Simulation summary

Crystal & Case & Functional & Remark & Result \\
\hline
amorphous SiO2 with 4.1 OH per nm² & reaction OH* + CF3C2H4SH → C3H4F3S* + H2O, 1.45 nm² cell, gas at 10 Pa & transition-state theory on r²SCAN+rVV10 & this method missed its lab check on sticking probabilities; an unconfirmed saddle; one patch of a glass that a learned potential made; the slab has a lower form; with estimated vibrations & Arrhenius activation energy referenced to the adsorbed state at 250 °C 1.46 eV; log10 of the frequency factor for reaction of the adsorbed molecule in s⁻¹ at 250 °C 12.0; log10 of the surface reaction rate constant relative to the adsorbed state, k in s⁻¹, T = 250 °C -2.1; log10 of the back-reaction rate constant in s⁻¹ at 250 °C 8.5; log10 of the reactive sticking coefficient at 250 °C -12.7 \\
a-Al2O3 slab with 7.2 surface OH per nm² & reaction O-H* + MoO2Cl2 → O-MoO2Cl* + HCl at a full inhibitor layer of butanoic acid (bound by nPrCOOH + OH* → C4H7O2* + H2O; 4.5 per nm²), in-plane cell area 1.11 nm², pressure of the gas 10 Pa & transition-state theory on rev-vdW-DF2//r²SCAN+rVV10 & not checked against measurements; from a constrained structure, not a true saddle; one patch of a glass that a learned potential made; the constraint may raise the top; the slab has a lower form; the true top may be higher; with estimated vibrations & Arrhenius activation energy referenced to the adsorbed state at 400 °C 2.53 eV; log10 of the surface reaction rate constant relative to the adsorbed state, k in s⁻¹, T = 400 °C -6.6; log10 of the reactive sticking coefficient at 400 °C -21.1 \\
amorphous TiO2 with 4.1 OH per nm² & reaction O-H* + MoO2Cl2 → O-MoO2Cl* + HCl at a full inhibitor layer of trimethoxy(propyl)silane (bound by Si(nPr)(OMe)3 + H* → SiC5H13O2* + CH4O; 2.0 per nm²), 1.46 nm² cell, gas at 10 Pa & transition-state theory on HSE06-D3(BJ)//r²SCAN+rVV10 & not checked against measurements; from a constrained structure, not a true saddle; one patch of a glass that a learned potential made; the products lie above the transition state; with estimated vibrations & Arrhenius activation energy referenced to the adsorbed state at 400 °C 0.70 eV; log10 of the surface reaction rate constant relative to the adsorbed state, k in s⁻¹, T = 400 °C 8.0; log10 of the reactive sticking coefficient at 400 °C 0.0 \\
clean TiN(100) & reaction RuCp2 → C10H9Ru* + H* (by C-H scission, on the surface's metal atoms; RuCp2 = bis(cyclopentadienyl)ruthenium), in-plane cell area 1.16 nm², pressure of the gas 10 Pa & transition-state theory on r²SCAN+rVV10 & this method missed its lab check on sticking probabilities & Arrhenius activation energy referenced to the adsorbed state at 250 °C 1.35 eV; log10 of the frequency factor for reaction of the adsorbed molecule in s⁻¹ at 250 °C 12.4; log10 of the surface reaction rate constant relative to the adsorbed state, k in s⁻¹, T = 250 °C -0.6; log10 of the reactive sticking coefficient at 250 °C -10.2 \\
clean Cu(111) surface & reaction HexSH → C6H13S* + H* (by S-H scission; HexSH = hexanethiol), in-plane cell area 0.88 nm², pressure of the gas 10 Pa & transition-state theory on r²SCAN+rVV10 & this method missed its lab check on sticking probabilities; crowded by its periodic images & Arrhenius activation energy referenced to the adsorbed state at 250 °C 0.30 eV; log10 of the frequency factor for reaction of the adsorbed molecule in s⁻¹ at 250 °C 13.3; log10 of the surface reaction rate constant relative to the adsorbed state, k in s⁻¹, T = 250 °C 10.4 \\
H/Si(100)-(2×1) at one H per dimer atom & reaction Si-H* + HfCp2Cl2 → Si-Cl* + HfH(C5H5)2Cl (HfCp2Cl2 = dichlorobis(cyclopentadienyl)hafnium), in-plane cell area 1.18 nm², pressure of the gas 10 Pa & transition-state theory on rev-vdW-DF2//r²SCAN+rVV10 & this method missed its lab check on sticking probabilities & Arrhenius activation energy referenced to the adsorbed state at 250 °C 1.24 eV; log10 of the surface reaction rate constant relative to the adsorbed state, k in s⁻¹, T = 250 °C 0.2; log10 of the back-reaction rate constant in s⁻¹ at 250 °C 7.3; log10 of the reactive sticking coefficient at 250 °C -13.2 \\
clean Ru(0001) surface & reaction RuO4 → RuO3* + O* at a full inhibitor layer of 3-hexyne (bound by hexyne → C6H9* + ½ H2; 3.2 per nm²), less one molecule per cell,, in-plane cell area 1.57 nm², pressure of the gas 10 Pa & transition-state theory on optB88-vdW//r²SCAN+rVV10 & not checked against measurements; from a constrained structure, not a true saddle; with estimated vibrations & Arrhenius activation energy referenced to the adsorbed state at 250 °C 0.46 eV; log10 of the surface reaction rate constant relative to the adsorbed state, k in s⁻¹, T = 250 °C 8.8; log10 of the reactive sticking coefficient at 250 °C 0.0 \\
β-Si3N4(0001) with 6.0 OH and 6.0 NH per nm², carrying the product of Mo(CO)6 → Mo(CO)5* + CO & reaction Mo(CO)5* + H2 → Mo(CO)5(H2) (which leaves the surface), in-plane cell area 1.50 nm², pressure of the gas 10 Pa & transition-state theory on rev-vdW-DF2//r²SCAN+rVV10 & not checked against measurements; the saddle may be that of another motion; the slab has a lower form & Arrhenius activation energy referenced to the adsorbed state at 250 °C 0.63 eV; log10 of the surface reaction rate constant relative to the adsorbed state, k in s⁻¹, T = 250 °C 6.6; log10 of the back-reaction rate constant in s⁻¹ at 250 °C 8.3; log10 of the reactive sticking coefficient at 250 °C -6.6 \\
amorphous HfO2 with 6.7 OH per nm² & reaction O-H* + Ru(EtCp)(dmpd) → O-Ru(EtCp)* + Hdmpd (Ru(EtCp)(dmpd) = (2,4-dimethylpentadienyl)(ethylcyclopentadienyl)ruthenium), 1.19 nm² cell, gas at 10 Pa & transition-state theory on ωB97M-V//r²SCAN+rVV10 & r2SCAN+rVV10 missed its lab check on sticking probabilities; one patch of a glass that a learned potential made & Arrhenius activation energy referenced to the adsorbed state at 250 °C 1.50 eV; log10 of the surface reaction rate constant relative to the adsorbed state, k in s⁻¹, T = 250 °C -2.6; log10 of the back-reaction rate constant in s⁻¹ at 250 °C 7.4; log10 of the reactive sticking coefficient at 250 °C -6.9 \\
clean W(110) surface & reaction Hf(NEtMe)4 → C12H31HfN4* + H* (by C-H scission; Hf(NEtMe)4 = tetrakis(ethylmethylamido)hafnium) at a full inhibitor layer of pyridine (bound by pyridine → C5H4N* + ½ H2; 4.7 per nm²), in-plane cell area 1.48 nm², pressure of the gas 10 Pa & transition-state theory on optB88-vdW//r²SCAN+rVV10 & not checked against measurements; an unconfirmed saddle; the inhibitors move aside, over an unknown barrier; with estimated vibrations & Arrhenius activation energy referenced to the adsorbed state at 250 °C 2.02 eV; log10 of the surface reaction rate constant relative to the adsorbed state, k in s⁻¹, T = 250 °C -10.1; log10 of the back-reaction rate constant in s⁻¹ at 250 °C 5.6; log10 of the reactive sticking coefficient at 250 °C -22.6 \\
a-InGaZnO4 slab with 6.9 surface OH per nm² & reaction O-H* + SiMe3(NMe2) → O-SiMe3* + HNMe2 (SiMe3(NMe2) = (dimethylamino)trimethylsilane), in-plane cell area 1.16 nm², pressure of the gas 10 Pa & transition-state theory on HSE06-D3(BJ)//r²SCAN+rVV10 & r2SCAN+rVV10 missed its lab check on sticking probabilities; one patch of a glass that a learned potential made; the slab has a lower form & Arrhenius activation energy referenced to the adsorbed state at 250 °C 0.75 eV; log10 of the surface reaction rate constant relative to the adsorbed state, k in s⁻¹, T = 250 °C 5.4; log10 of the back-reaction rate constant in s⁻¹ at 250 °C -1.7; log10 of the reactive sticking coefficient at 250 °C -4.4 \\
clean Pt(111) surface & reaction Hacac → acac* + H* (by O-H scission; Hacac = acetylacetone (enol)), in-plane cell area 1.07 nm², pressure of the gas 10 Pa & transition-state theory on optB88-vdW//r²SCAN+rVV10 & r2SCAN+rVV10 missed its lab check on sticking probabilities; its electronic state is in doubt & Arrhenius activation energy referenced to the adsorbed state at 250 °C 0.52 eV; log10 of the surface reaction rate constant relative to the adsorbed state, k in s⁻¹, T = 250 °C 9.8; log10 of the back-reaction rate constant in s⁻¹ at 250 °C 11.4; log10 of the reactive sticking coefficient at 250 °C -0.1 \\
clean Mo(110) surface & reaction Ru(tmm)(CO)3 → Ru(tmm)(CO)2* + CO* (Ru(tmm)(CO)3 = tricarbonyl(trimethylenemethane)ruthenium) at a full inhibitor layer of trimethoxy(propyl)silane (bound by Si(nPr)(OMe)3 → SiC5H13O2* + CH2O* + ½ H2; 2.0 per nm²), less one molecule per cell,, in-plane cell area 1.54 nm², pressure of the gas 10 Pa & transition-state theory on optB88-vdW//r²SCAN+rVV10 & not checked against measurements; the inhibitors move aside, over an unknown barrier; with estimated vibrations & Arrhenius activation energy referenced to the adsorbed state at 250 °C 0.65 eV; log10 of the surface reaction rate constant relative to the adsorbed state, k in s⁻¹, T = 250 °C 6.8; log10 of the back-reaction rate constant in s⁻¹ at 250 °C 12.7; log10(forward TOF / s⁻¹) at 250 °C, without the back reaction 4.2 \\
4H-SiC(0001), with one OH on each top Si atom & reaction O-H* + HfCl4 → O-HfCl3* + HCl, 0.98 nm² cell, gas at 10 Pa & transition-state theory on ωB97M-V//r²SCAN+rVV10 & r2SCAN+rVV10 missed its lab check on sticking probabilities; an unconfirmed saddle; on the hexagonally stacked one of this polytype's two terraces; with estimated vibrations & Arrhenius activation energy referenced to the adsorbed state at 250 °C 0.48 eV; log10 of the surface reaction rate constant relative to the adsorbed state, k in s⁻¹, T = 250 °C 9.3; log10 of the back-reaction rate constant in s⁻¹ at 250 °C 4.3; log10 of the reactive sticking coefficient at 250 °C 0.0 \\
hydroxylated monoclinic ZrO2(-111) with 4.5 bridging OH nm⁻² & reaction O-H* + MoCl5 → O-MoCl4* + HCl, in-plane cell area 1.33 nm², pressure of the gas 10 Pa & transition-state theory on r²SCAN+rVV10 & this method missed its lab check on sticking probabilities; a lower path may exist; includes a rearrangement of the surface; with estimated vibrations & Arrhenius activation energy referenced to the adsorbed state at 250 °C 1.21 eV; log10 of the frequency factor for reaction of the adsorbed molecule in s⁻¹ at 250 °C 12.9; log10 of the surface reaction rate constant relative to the adsorbed state, k in s⁻¹, T = 250 °C 1.3 \\
bare WC(0001), ending in W & reaction Hf(NMe2)4 → C8H23HfN4* + H* (by C-H scission; Hf(NMe2)4 = tetrakis(dimethylamido)hafnium), 0.88 nm² cell, gas at 10 Pa & transition-state theory on rev-vdW-DF2//r²SCAN+rVV10 & this method missed its lab check on sticking probabilities; crowded by its periodic images & Arrhenius activation energy referenced to the adsorbed state at 250 °C 0.46 eV; log10 of the surface reaction rate constant relative to the adsorbed state, k in s⁻¹, T = 250 °C 8.9; log10 of the back-reaction rate constant in s⁻¹ at 250 °C -5.0; log10 of the reactive sticking coefficient at 250 °C 0.0 \\